DFT results

r²SCAN+rVV10 predicts that wurtzite LiBr in P63mc has a magnetic moment of 0.0 μB/atom.
r²SCAN+rVV10 gives a CdS2O3·2H2O(100) slab in #14 a surface energy σ of 0.3 J/m2.